First-principles data

Within r2SCAN molecular dynamics, the recoil ejection of W from the surface of pristine tungsten (100) surface (outermost W atom (9 W–W bonds to the surface) given a recoil energy of 8.911 eV along the outward normal, 0.80 nm² cell, 0 K, single trajectory) is found to have a surface-normal KE of W (t = 192.06 fs) of 0.99 eV and a surface-normal KE of W (t = 246.06 fs) of 0.68 eV.